DFT results

An isolated 1.23 nm thick (111) slab of cobalt disilicide in Fm-3m, no. 225 (12 atomic layers, both faces Si-terminated and cut 0.77 Å above the next Co layer, with 8.2 Cl atoms/nm² adsorbed in an ordered layer on the top face, 300 K, current along [10-1]) was studied in r²SCAN (remark: not checked against measurements), where its width-normalised ballistic conductance for a chemical potential shift of -0.2 eV equals 12.4 G₀/nm, its width-normalised ballistic conductance for a chemical potential shift of -0.1 eV equals 12.1 G₀/nm, its width-normalised ballistic conductance for a chemical potential shift of +0.1 eV equals 9.82 G₀/nm and its width-normalised ballistic conductance for a chemical potential shift of +0.2 eV equals 8.64 G₀/nm. The band of the bend of CH bonded to two C and Hf (mixed with the bend of OH bonded to Si; the 5th highest in wavenumber of 6 such; 3 modes per cell) at the reacting site after the step O-Hf(C5H5)(NMe2)2* → O-HfH(C5H5)(NMe2)* + MeN=CH2 (earlier: HfCp(NMe2)3 binds at O-H and loses NMe2 as HNMe2) on hydroxylated α-cristobalite SiO<sub>2</sub>(101) (single silanols, 4.9 OH/nm²) (1.6 nm² cell) was studied in GGA-PBEsol (remark: not checked against measurements; the product may have lower forms; rough, from few k-points), where its in-plane IR intensity per cell (x + y) equals 210 km/mol. Within RPBE//r2SCAN+rVV10, the etch step (*Ge)GeCl3 + *Ge-Cl → *Ge-*Ge + GeCl4(g), where the two that stay were already bonded before the step (GeCl4 leaving, with a neighbour's Cl; once the site has reacted with 2 Cl2) on Cl-terminated Ge(100)-(2×1), one Cl per dimer atom (1.28 nm² cell) (remark: not checked against measurements; includes the strain of a crowded layer) is found to have a ΔE to the adsorbed final state, prior to desorption of -1.39 eV. a pair of neutral Sc and Ta atoms in vacuum (lowest electronic state found, relative to the separate atoms) was studied in scalar-relativistic Hartree-Fock (remark: not checked against measurements; lacks spin-orbit coupling, which matters here), where its pair interaction energy at an interatomic distance of 1.6 Å equals 11.26 eV, its pair interaction energy at an interatomic distance of 1.8 Å equals 5.371 eV, its pair interaction energy at an interatomic distance of 2 Å equals 2.916 eV and its pair interaction energy at an interatomic distance of 2.2 Å equals 1.450 eV. Within r2SCAN with semicore states, a Zn atom (bonded to 4 O at 1.88 to 2.22 Å) in amorphous In-Ga-Zn oxide (In:Ga:Zn = 3:1:2) (defect-free, quenched sample 2) (remark: such values missed their lab check; a learned potential made the glass; the sign means little, as η is near 1) is found to have a ⁶⁷Zn C_Q of -30.9 MHz. The metal with the most spin at an O vacancy (charge +1) in amorphous GaZnO_x (Ga/Zn = 2/1) was studied in LAK on r2SCAN geometries (remark: not checked against measurements; a learned potential made the glass; the isotropic part lacks core polarization; such forms are almost never the stable ones; some sites may ionize in a larger cell), where its isotropic ⁶⁹Ga hyperfine coupling (mean over 23 sites where that is Ga) equals 2019 MHz, its isotropic ⁶⁹Ga hyperfine coupling (lowest of 23 sites where that is Ga) equals 959 MHz, its isotropic ⁶⁹Ga hyperfine coupling (highest of 23 sites where that is Ga) equals 3433 MHz, its scatter (1σ) of the isotropic ⁶⁹Ga hyperfine coupling (over 23 sites where that is Ga) equals 808 MHz, its isotropic ⁶⁹Ga hyperfine coupling (mean over the 20 sites where it's bonded to 3 O) equals 2122 MHz and its isotropic ⁶⁹Ga hyperfine coupling (mean over the 3 sites where it's bonded to 4 O) equals 1335 MHz. Within r2SCAN on HSE06 geometries, the vacancy–vacancy complex (VGa–VP) in zinc-blende gallium phosphide in F-43m, no. 216 (charge +2, spin 1, about Cs symmetry, nucleus: P with 4 Ga at 2.36 to 2.38 Å, 6.61 Å from the atom with the most spin, mean of 2 alike) (remark: the isotropic part lacks core polarization) is found to have an isotropic ³¹P hyperfine coupling constant of 16.2 MHz and a dipolar ³¹P hyperfine coupling T (A∥ = A<sub>iso</sub> + 2T) of 8.59 MHz. Within LDA on r2SCAN+rVV10 geometries, Ta_Zr at the 180° domain wall on (010) in polar orthorhombic ZrO<sub>2</sub> (space group Pca2_1) (with the tetragonal pattern reversed and the polar layers in register, which is locally Pbca, charge +1, defect at (0, 0, 0) of the non-polar parent's cell, one defect per 54 Å² of wall, wall moving with oxygen crossing the cation plane) (remark: not checked against measurements) is found to have a barrier to domain-wall motion in the defect-free reference, same wall area of 0.690 eV. The band of the torsion of OH bonded to Mo (mixed with the bend of OH bonded to two Al; one mode per cell) at the reacting site after the step O-MoF5* + H2O → O-MoF4(OH)* + HF (earlier: MoF6 binds at O-H and loses F as HF) on hydroxylated α-Al2O3(0001), with 15.3 bridging OH per nm² (1.4 nm² cell) was studied in GGA-PBEsol (remark: such values missed their lab check in r2SCAN+rVV10; the product may have lower forms; less sure, as it couples to atoms that were held), where its harmonic frequency equals 541 cm⁻¹. Within HSE, wurtzite AlN with Mg on 8.33% of the cation sites and V on 4.17% of the cation sites (stress-free, one quasi-random Al42Mg4V2N48 cell) is found to have a √(C<sub>33</sub>^D/ρ) of 10.53 km/s. the hydroxylated monoclinic HfO<sub>2</sub>(-111) surface bearing 2.3 terminal OH/nm² and 2.3 bridging OH/nm², after 4.6 OH/nm² were substituted by F (1.31 nm² cell) was studied in r2SCAN+rVV10, where its q_Hf from Bader analysis before modification, averaged over surface Hf that will bond to 1 added F equals 2.72 e, its mean net atomic charge (Bader) after modification, surface Hf with 1 added F neighbors equals 2.75 e, its starting mean length of the surviving Hf–O back bonds at surface Hf to which 1 added F will be bonded equals 2.149 Å and its average backbond length to O after the modification for surface Hf bound to 1 of the added F (intact backbonds only) equals 2.147 Å. gaseous IrCl(PF3)2⁺ (doublet, cation of: chlorobis(trifluorophosphine)iridium) was studied in ωB97X-D3(BJ), where its ZPE correction equals 0.662 eV. substitutional F on the O site in amorphous Ga-Zn-O (Ga:Zn = 1:5) (at an O site originally bonded to Zn at 1.90 Å, Zn at 1.95 Å, Zn at 1.99 Å, Zn at 2.06 Å) was studied in HSE06 (relaxed in HSE06) (remark: a learned potential made the glass; not checked against measurements; one site in one model; includes a lasting rearrangement of the glass), where its transition level (+/-) below E<sub>c</sub> equals -0.32 eV. a free-standing (001) slab of monoclinic (P21/c) ZrO<sub>2</sub> with 8 cation layers (in-plane lattice relaxed, with areas as cut, bare) was studied in one-shot HSE06 on r2SCAN+rVV10 orbitals and geometries (remark: not checked against measurements; the k-mesh can miss a band edge), where its VBM depth below the mean vacuum level of the two faces equals 8.48 eV, its average electron affinity (EA) of the top and bottom surfaces equals 3.05 eV and its theoretical energy gap (counting any surface states) equals 5.43 eV. A Si atom (in C3H9Si; bonded to 3 C, and to 2 Cu of the surface) of the adsorbed product of the step SiMe3(NMe2) → SiMe3* + NMe2* on bare Cu(111) (coverage 1.14 per nm²) was studied in r2SCAN+rVV10 (remark: the product may have lower forms), where its shortest Si–C bond length equals 1.89 Å, its max. Si-C bond distance equals 1.90 Å, its shortest adsorbate–surface Si–Cu distance equals 2.48 Å, its maximum bond length r<sub>max</sub>(Si–Cu_surf) equals 2.59 Å and its height above the topmost non-hydrogen atom of the adsorbate-free surface equals 2.2 Å. Within HSE, near-interface H interstitial in HfO<sub>2</sub>/Si(001) (3.7 Å into the Si from interface 1, the upper (001) face of Si against HfO2, bonded to 2 Si at charge +1, bonded to 1 Si at charge -1) (remark: one site in one model; a metastable level; this method missed its lab check) is found to have a vertical transition level relative to the Si valence band maximum, q = +1 → 0 of 0.97 eV, a lattice relaxation energy following the vertical +1 → 0 transition of 0.15 eV, a vertical transition level relative to the Si valence band maximum, q = 0 → +1 of 0.67 eV, a lattice relaxation energy following the vertical 0 → +1 transition of 0.15 eV and a mass-weighted displacement ΔQ between charge states +1 and 0 of 1.7 amu^½ Å.